Computed values

| Crystal | Space group | Theory | Remark | Energy of mixing from ZnGaPO and ZnAlPO in the Pca21 structure [meV/atom] |
|---|---|---|---|---|
| Zn2AlGaP2O2 | Pc | WC | doubtful: it includes the strain energy of another functional's geometry | -0.412 |